Calculated properties

* AgNiIn<sub>3</sub> intermetallic (space group P3m1): PET-OMat-S (machine-learned potential) formation energy -0.1 eV per atom
* hafnium iridium bismuth antimonide Hf<sub>2</sub>Ir<sub>2</sub>BiSb (space group P-4m2): PBEsol (remark: doubtful: the gap is so narrow that the bands may be inverted) electron effective mass 0.06 electron masses
* Sb<sub>2</sub>SnSe<sub>5</sub> (space group P1), -2.4% biaxial strain in the (001) plane: rVV10 energy relative to the unstrained cell 2.538 meV/atom, mean in-plane stress, positive in tension -0.525 GPa
* cadmium iodide CdI<sub>2</sub> (space group R-3m): r2SCAN+rVV10 highest zone-centre vibration of the computed cell 136.2 cm⁻¹
* beta′-TiCu<sub>4</sub>: PBEsol phonon-limited resistivity at 300 K 19 μΩ cm
* strontium lanthanum niobium oxide Sr<sub>2</sub>LaNbO<sub>6</sub> (space group C2/m): r²SCAN volume 15 Å³ per atom
* CdMnTe2 (space group Pmm2): PBEsol (remark: not the ground state) bulk modulus 42 GPa; vs experiment: Cd0.5Mn0.5Te (alloy, zincblende, F-43m): bulk modulus = 40 GPa (ultrasonic)
* calcium lanthanum iron oxide Ca<sub>2</sub>LaFeO<sub>6</sub> (space group Fm-3m): HSE06 (remark: not the ground state; doubtful: two programs disagree under PBEsol) lowest optical phonon at the zone centre (negative if imaginary) -222.7 cm⁻¹
* CrIn<sub>4</sub> intermetallic (space group Im-3m): HISS volume 23 Å³ per atom
* Ga5N2As3 (space group Imm2): HSE06 calculated band gap 0.0 eV
* scandium indium nitride ScInN<sub>2</sub> (space group R-3m), at 5 GPa: HSE06 calculated smallest direct gap 3.870 eV
* KAu<sub>2</sub>SbSe<sub>4</sub> (space group I-42m), on the lattice of KAg2SbSe4: HISS calculated band gap 0.0 eV